Q: What does r²SCAN on HSE06 geometries give for Y on Hf's site in HfO2 [Pca21] (charge 0, spin 1/2, about C1 symmetry, nucleus: O with 3 Hf at 2.05 to 2.15 Å, 2.71 Å from the atom with the most spin) (remark: a lower, rearranged state exists; the defect's images may have set the spin's place; the electron may be partly the host's own)?
A: The electric quadrupole interaction constant eQV_zz/h of O-17 is 0.90 MHz and the integrated spin magnetization in the atom's Voronoi volume is 0.054 electrons.

Q: What does r²SCAN on HSE06 geometries give for a La–Ta defect pair (La_Hf–Ta_Hf) in HfZrO4 (HZO) [Pc, monoclinic] (polar orthorhombic phase, Hf and Zr in alternate (001) planes, charge -1, spin 1/2, about C1 symmetry, nucleus: O with 1 Hf at 2.12 Å, 2 Zr at 2.15 to 2.23 Å and 1 Ta at 2.23 Å, 2.23 Å from the atom with the most spin)?
A: The electric quadrupole interaction constant eQV_zz/h of O-17 is -0.74 MHz and the integrated spin magnetization in the atom's Voronoi volume is 0.034 electrons.

Q: What does r²SCAN on HSE06 geometries give for a F–N defect pair (F_O–N_O) in monoclinic zirconia [P21/c, monoclinic] (charge -1, spin 1/2, on the O site with 4 Zr at a mean 2.21 Å and the O site with 3 Zr at a mean 2.09 Å, about C1 symmetry, nucleus: O with 4 Zr at 2.14 to 2.30 Å, 2.14 Å from the atom with the most spin)?
A: The electric quadrupole interaction constant eQV_zz/h of O-17 is 0.29 MHz and the integrated spin magnetization in the atom's Voronoi volume is 0.070 electrons.

Q: What does r²SCAN on HSE06 geometries give for a N–Zn defect pair (N_O–Zn_Al) in alpha-alumina (charge 0, spin 1, about C1 symmetry, nucleus: O with 4 Al at 1.85 to 2.01 Å, 2.63 Å from the atom with the most spin)?
A: The electric quadrupole interaction constant eQV_zz/h of O-17 is 1.83 MHz and the integrated spin magnetization in the atom's Voronoi volume is 0.049 electrons.